{"compound": "double perovskite LiLa2NbO6", "system": "-0.5% axial strain in the [001] direction", "method": "r2SCAN", "mean electron mass [m_e]": 2.12}
{"compound": "C12H6N2O2S2", "space_group": "P2_1/c", "system": "under 2 GPa", "method": "HSE06+D3(BJ)", "remark": "doubtful", "mean electron mass [m_e]": 1.97}
{"compound": "Cs2N3Br", "space_group": "P4/mbm", "method": "PBEsol+D3(BJ)", "mean electron mass [m_e]": 0.83}
{"compound": "C8H4N2O2", "space_group": "P2_1/c", "method": "optPBE-vdW", "mean electron mass [m_e]": 3.01}
{"compound": "ordered H3In0.5Ga0.5NF3", "space_group": "Cm", "system": "+1% (001) biaxial strain", "method": "r2SCAN", "mean electron mass [m_e]": 0.55}
{"compound": "CuBC4N4", "space_group": "P-43m", "method": "PBEsol", "mean electron mass [m_e]": 2.85}
{"compound": "ordered Ga0.5Al0.5As", "space_group": "P3m1", "method": "HSE06", "mean electron mass [m_e]": 0.13}
{"compound": "KTlO", "space_group": "C2/m", "method": "mBJ", "mean electron mass [m_e]": 0.50}
{"compound": "C4Se6", "space_group": "P2_1/c", "system": "under 1 GPa", "method": "r2SCAN+D3(BJ)", "remark": "doubtful", "mean electron mass [m_e]": 1.25}
{"compound": "TaS2H", "space_group": "R3m", "method": "optB88-vdW", "mean electron mass [m_e]": 0.43}
{"compound": "ordered Al2Sn0.5Si0.5Se", "space_group": "I-4", "method": "mBEEF", "mean electron mass [m_e]": 0.37}
{"compound": "ordered TlBr0.8I0.2", "space_group": "C2/m", "system": "+3% (001) biaxial strain", "method": "PBEsol", "mean electron mass [m_e]": 0.31}
{"compound": "ordered In0.125Ga0.375Al0.5As", "space_group": "C2", "method": "revTPSS", "mean electron mass [m_e]": 0.09}
{"compound": "Ga4BAs2Sb3", "space_group": "Imm2", "method": "r2SCAN-L", "mean electron mass [m_e]": 0.04}
{"compound": "BaAl2Ti2O8", "space_group": "P-3", "method": "LDA+U", "remark": "doubtful", "mean electron mass [m_e]": 0.67}
{"compound": "LaPbO2Br", "space_group": "I4mm", "method": "revTPSS", "mean electron mass [m_e]": 0.43}
{"compound": "Si2H2Cl4", "space_group": "P2_1/c", "method": "r2SCAN+D3(BJ)", "mean electron mass [m_e]": 1.84}
{"compound": "MgV2O5", "space_group": "Cmcm", "system": "-2.4% axial strain in the [001] direction", "method": "r2SCAN", "mean electron mass [m_e]": 2.89}
{"compound": "orthorhombic bismuth triselenide", "space_group": "Pnma", "system": "+1.5% equibiaxial strain in (001), other strain components zero", "method": "r2SCAN", "mean electron mass [m_e]": 0.30, "experimental value": "unstrained Bi2Se3 (R-3m): electron mass 0.155 m_e"}
{"compound": "KHCl2", "space_group": "I4/mcm", "method": "LDA", "mean electron mass [m_e]": 0.40}
{"compound": "AgTaO3", "space_group": "Pm-3m", "method": "SCAN+rVV10", "mean electron mass [m_e]": 0.35}
{"compound": "orthorhombic beryllium silicon nitride", "space_group": "Pna2_1", "system": "+1.5% (001) biaxial strain", "method": "rSCAN", "mean electron mass [m_e]": 0.48}
{"compound": "ordered InTa0.5Nb0.5O4", "space_group": "P2", "method": "LDA", "mean electron mass [m_e]": 1.14}
{"compound": "Sr2Bi2O7", "space_group": "C2/m", "method": "PBEsol", "mean electron mass [m_e]": 0.44}